Q: What does PET-OMAD-S (machine-learned potential) give for Zn3STeSe (space group Cc)?
A: The bulk modulus B_0 is 61 GPa.

Q: What does LDA give for YMg₂ (space group I4/mmm)?
A: The bulk modulus B_0 is 43 GPa.

Task: estimate the r2SCAN+rVV10 result for tin sesquiselenide (space group P-3m1).
Answer: bulk modulus B_0 38 GPa

Task: estimate the PET-OMat-S+D3(BJ) (machine-learned potential) result for scandium oxysulphide (space group P-3m1).
Answer: bulk modulus B_0 142 GPa

Task: estimate the MACE-MPA-0+D3(BJ) (machine-learned potential) result for HfTiZr2S6Se2 (space group Cm).
Answer: bulk modulus B_0 40 GPa

Task: estimate the PBEsol result for Al₄AgSi (space group I4₁/amd).
Answer: bulk modulus B_0 84 GPa

Q: What does PBEsol give for NaPCO (space group R-3)?
A: The bulk modulus B_0 is 36 GPa.

Q: What does PET-OMat-S (machine-learned potential) give for Ru₂TaTi (space group Cmcm)?
A: The bulk modulus B_0 is 226 GPa.

Q: What does PET-MAD-S 1.6 (machine-learned potential) give for LaSrNS (space group R3m)?
A: The bulk modulus B_0 is 74 GPa.

Q: What does PET-MAD-S 1.6 (machine-learned potential) give for Al₄Ru₅Mo (space group P4/mmm)?
A: The bulk modulus B_0 is 203 GPa.

Q: What does HSE12s give for Ru₅Ta (space group Cmmm)?
A: The bulk modulus B_0 is 328 GPa.

Q: What does HSE06 give for Ru₃W (space group I4/mmm)?
A: The bulk modulus B_0 is 351 GPa.

Q: What does PBEsol give for B₆AsN₅ (space group P31m)?
A: The bulk modulus B_0 is 306 GPa.

Q: What does PBEsol give for Pt₄SeS₃ (space group I-42m)?
A: The bulk modulus B_0 is 140 GPa.

Task: estimate the LDA result for CdCaO₂ (space group R-3m).
Answer: bulk modulus B_0 140 GPa

Task: estimate the PET-OMat-S (machine-learned potential) result for InCd₂PN₄ (space group Pmn2₁).
Answer: bulk modulus B_0 131 GPa

Q: What does PBEsol give for RhPdCaP₂ (space group I-4m2)?
A: The bulk modulus B_0 is 141 GPa.

Task: estimate the PET-OMAD-S (machine-learned potential) result for WTiSiGe3 (space group Cm).
Answer: bulk modulus B_0 148 GPa

Task: estimate the PBEsol result for Al₄P₃N (space group Pm-3m).
Answer: bulk modulus B_0 124 GPa

Task: estimate the PBEsol result for Cd₂ZnPt₆Rh₃ (space group C2/m).
Answer: bulk modulus B_0 234 GPa

Task: estimate the PBEsol result for LaCuIn (space group P63/mmc).
Answer: bulk modulus B_0 57 GPa

Q: What does PET-OMAD-S (machine-learned potential) give for SnCa₂SeS₂ (space group C2)?
A: The bulk modulus B_0 is 56 GPa.

Q: What does r2SCAN give for IrLiTl₂Cl₆ (space group I4/m)?
A: The bulk modulus B_0 is 30 GPa.

Task: estimate the MACE-MPA-0 (machine-learned potential) result for Al₃NP₂ (space group Imm2).
Answer: bulk modulus B_0 115 GPa

Task: estimate the PET-OMat-S (machine-learned potential) result for GaCuMg₄ (space group I422).
Answer: bulk modulus B_0 53 GPa

Task: estimate the PET-OMAD-S (machine-learned potential) result for Ga₂AlN₃ (space group Imm2).
Answer: bulk modulus B_0 185 GPa

Q: What does PBEsol give for AgPdLu₂ (space group P4/mmm)?
A: The bulk modulus B_0 is 96 GPa.

Task: estimate the HSE06 result for CuAgZr (space group I4mm).
Answer: bulk modulus B_0 121 GPa

Task: estimate the PET-OMAD-S (machine-learned potential) result for Pb5S3Se2 (space group C2/m).
Answer: bulk modulus B_0 51 GPa

Q: What does r2SCAN give for B2 PtSc (space group Pm-3m)?
A: The bulk modulus B_0 is 151 GPa.

Task: estimate the PET-OMAD-S (machine-learned potential) result for Mo₃TaC₂N₂ (space group P3m1).
Answer: bulk modulus B_0 335 GPa

Task: estimate the PBEsol result for La4SnGe3 (space group Cm).
Answer: bulk modulus B_0 67 GPa